Calculated properties

Calculations on a (0001) film of MnPt2Ni9 (about 12 Å thick ({111} on the underlying cubic axes)) with DFT-PBEsol yield a work function of 5.25 eV.
With DFT (LDA), we obtain for the (10-10) facet of hexagonal NiCu [P63/mmc, #194] (slab thickness = 6.4 Å) a work function of 5.25 eV.
With r2SCAN+SOC, we obtain for the (110) facet of tetragonal V2MoPd [P4/mmm, #123] (slab thickness = 8.7 Å) a work function of 4.57 eV.
Calculations on the (010) facet of monoclinic NiCu2Sn4 [C2/m, #12] (slab thickness = 6.2 Å) with vdW-DF2 yield a work function of 4.34 eV.